Calculated properties

Task: estimate the r2SCAN result for HfSn(PO4)2 (C2/m, monoclinic).
Answer: average electron effective mass 2.80 m0

Q: What does r2SCAN give for TlPm(SeO3)2 (C2/c)?
A: The average electron effective mass is 1.30 m0.

Q: What does r2SCAN+U give for Mg14CrVO16 (Pmmm, orthorhombic)?
A: The average electron effective mass is 3.80 m0.

Q: What does r2SCAN give for SiP2O7 (Pa-3, cubic)?
A: The average electron effective mass is 0.53 m0.